First-principles data

Within r2SCAN, RhIr2Ga3 [P4/mmm] is found to have a CIELAB lightness of 74, an a* (CIELAB colour) of 1, a b* (CIELAB color) of 0.00 and a C* (CIELAB color) of 1.
Within r2SCAN, HfZrO [P21/c] is found to have a CIELAB lightness of 72, an a* (CIELAB colour) of 2, a b* (CIELAB color) of 3 and a C* (CIELAB color) of 3.
Ca3Cu2Sb3 [Cmcm] was studied in r2SCAN, where its CIELAB lightness equals 68, its a* (CIELAB colour) equals 3, its b* (CIELAB color) equals -7 and its C* (CIELAB color) equals 8.
Within r2SCAN, MgPt7Ge2 [I4/mmm] is found to have a CIELAB lightness of 83, an a* (CIELAB colour) of -1, a b* (CIELAB color) of 2 and a C* (CIELAB color) of 2.
La4Pt2I3 [P-3m1] was studied in r2SCAN+rVV10, where its CIELAB lightness equals 55, its a* (CIELAB colour) equals 5, its b* (CIELAB color) equals 5 and its C* (CIELAB color) equals 7.
In3Bi [P4/mmm] was studied in r2SCAN+rVV10, where its CIELAB lightness equals 91, its a* (CIELAB colour) equals 1, its b* (CIELAB color) equals -1 and its C* (CIELAB color) equals 1.
BaAg6Zn2 [P4/mmm] was studied in r2SCAN, where its CIELAB lightness equals 92, its a* (CIELAB colour) equals -1, its b* (CIELAB color) equals 3 and its C* (CIELAB color) equals 3.
HfTa3C2 [P-3m1] was studied in r2SCAN, where its CIELAB lightness equals 74, its a* (CIELAB colour) equals 1, its b* (CIELAB color) equals 3 and its C* (CIELAB color) equals 3.
Sn [Pm-3m] was studied in r2SCAN, where its CIELAB lightness equals 97, its a* (CIELAB colour) equals 0.00, its b* (CIELAB color) equals 1 and its C* (CIELAB color) equals 1.
WCo2B4 [Immm] was studied in r2SCAN, where its CIELAB lightness equals 80, its a* (CIELAB colour) equals -1, its b* (CIELAB color) equals 6 and its C* (CIELAB color) equals 6.
Within r2SCAN, Mg3HfZr12 [P4/mmm] is found to have a CIELAB lightness of 80, an a* (CIELAB colour) of 2, a b* (CIELAB color) of 2 and a C* (CIELAB color) of 3.
ThRuAsN [P4/nmm] was studied in r2SCAN, where its CIELAB lightness equals 72, its a* (CIELAB colour) equals 3, its b* (CIELAB color) equals 6 and its C* (CIELAB color) equals 6.
LaAuSi3 [P2/m] was studied in r2SCAN, where its CIELAB lightness equals 78, its a* (CIELAB colour) equals 0.00, its b* (CIELAB color) equals 0.00 and its C* (CIELAB color) equals 0.00.
Mg4Pd15Te [P4/mmm] was studied in r2SCAN, where its CIELAB lightness equals 82, its a* (CIELAB colour) equals 0.00, its b* (CIELAB color) equals 0.00 and its C* (CIELAB color) equals 0.00.
Within r2SCAN, ScRh2Si2 [I4/mmm] is found to have a CIELAB lightness of 80, an a* (CIELAB colour) of -4, a b* (CIELAB color) of 15 and a C* (CIELAB color) of 15.
AgAu5Sb6 [C2/m] was studied in r2SCAN, where its CIELAB lightness equals 89, its a* (CIELAB colour) equals 4, its b* (CIELAB color) equals -2 and its C* (CIELAB color) equals 4.
Within r2SCAN, Sc2Ge [Pnma] is found to have a CIELAB lightness of 75, an a* (CIELAB colour) of -2, a b* (CIELAB color) of 3 and a C* (CIELAB color) of 3.
Sr2Rh4GaSn3 [P-4m2] was studied in r2SCAN, where its CIELAB lightness equals 79, its a* (CIELAB colour) equals 0.00, its b* (CIELAB color) equals 3 and its C* (CIELAB color) equals 3.
Ta2RhPt6 [C2/m] was studied in r2SCAN, where its CIELAB lightness equals 80, its a* (CIELAB colour) equals 1, its b* (CIELAB color) equals 1 and its C* (CIELAB color) equals 2.
Within r2SCAN, La6C2NCl3 [C2/m] is found to have a CIELAB lightness of 50, an a* (CIELAB colour) of 10, a b* (CIELAB color) of -2 and a C* (CIELAB color) of 11.
Within r2SCAN+rVV10, Y3GaTe2 [Immm] is found to have a CIELAB lightness of 65, an a* (CIELAB colour) of 3, a b* (CIELAB color) of 0.00 and a C* (CIELAB color) of 3.
TiMoAs4 [Cm] was studied in r2SCAN, where its CIELAB lightness equals 76, its a* (CIELAB colour) equals 1, its b* (CIELAB color) equals -1 and its C* (CIELAB color) equals 1.
Within r2SCAN, AgZn4Al2 [R-3m] is found to have a CIELAB lightness of 96, an a* (CIELAB colour) of 0.00, a b* (CIELAB color) of -1 and a C* (CIELAB color) of 1.
Zr2BCl2 [R-3m] was studied in r2SCAN+rVV10, where its CIELAB lightness equals 59, its a* (CIELAB colour) equals 12, its b* (CIELAB color) equals 14 and its C* (CIELAB color) equals 19.
Within r2SCAN, PdGa6 [Cmcm] is found to have a CIELAB lightness of 90, an a* (CIELAB colour) of 0.00, a b* (CIELAB color) of 1 and a C* (CIELAB color) of 1.
Sr2Pt3ZnAl4 [P-4m2] was studied in r2SCAN, where its CIELAB lightness equals 85, its a* (CIELAB colour) equals -2, its b* (CIELAB color) equals 3 and its C* (CIELAB color) equals 4.
Rb3Ag2PbCl9 [P-3m1] was studied in r2SCAN+rVV10, where its CIELAB lightness equals 29, its a* (CIELAB colour) equals 34, its b* (CIELAB color) equals 13 and its C* (CIELAB color) equals 36.
Within r2SCAN, Ta2V3B6 [Cmmm] is found to have a CIELAB lightness of 77, an a* (CIELAB colour) of 1, a b* (CIELAB color) of 3 and a C* (CIELAB color) of 3.
Pt2Cu3Ga [Pmm2] was studied in r2SCAN, where its CIELAB lightness equals 82, its a* (CIELAB colour) equals -2, its b* (CIELAB color) equals 6 and its C* (CIELAB color) equals 6.
Within r2SCAN, Ca2Pt6AsP [Pmmn] is found to have a CIELAB lightness of 77, an a* (CIELAB colour) of 0.00, a b* (CIELAB color) of -1 and a C* (CIELAB color) of 1.
Within r2SCAN, CaYCu2Si2 [P-3m1] is found to have a CIELAB lightness of 81, an a* (CIELAB colour) of -3, a b* (CIELAB color) of 16 and a C* (CIELAB color) of 17.
BaSrNiRh [R3m] was studied in r2SCAN+rVV10, where its CIELAB lightness equals 74, its a* (CIELAB colour) equals -5, its b* (CIELAB color) equals 0.00 and its C* (CIELAB color) equals 5.